First-principles data

tetragonal Zr₃Pd₂Zn (P4mm), Au substitutional on Pd (Au_{Pd}) (13-fold site), 1/8 substitution by MACE-MPA-0 (machine-learned potential) -> substitution energy 0.5 eV